- H transfer from adsorbed cyclo[CH2CH2CHCHCH] to the Ru(10-15) surface to form adsorbed cyclopentadiene: harmonic transition-state theory on optB88-vdW//rev-vdW-DF2 (remark: the same calculation in rev-vdW-DF2 missed its lab check on barriers) log₁₀ of the forward rate constant k_f (s⁻¹) at 200 °C 11.1, log₁₀ of the forward rate constant k_f (s⁻¹) at 300 °C 11.4, log₁₀ of the forward rate constant k_f (s⁻¹) at 400 °C 11.6, lg(k_rev/s⁻¹) at 300 °C, site-normalised, unit coverages 6.7